First-principles data

At the DFT-r2SCAN level, YMgNi17 (R3m, rhombohedral) shows a Ni–Ni nearest-neighbor distance of 2.33 angstrom, a nearest-neighbour Mg–Ni distance of 2.85 angstrom and a nearest-neighbour Y–Ni distance of 2.90 angstrom.